Simulation summary

At the r2SCAN meta-GGA level, a neutral O vacancy (next to 1 V) in Sr4MoVO8 (Cmmm) (28-atom cell) shows a DOS within ~0.4 eV of E_F of 0.239 states/eV per atom, a spin polarization near the Fermi level of 76.24 %, a total spin moment m_s of the cell of 5.764 Bohr magnetons and a maximum site-projected spin moment of 1.342 Bohr magnetons.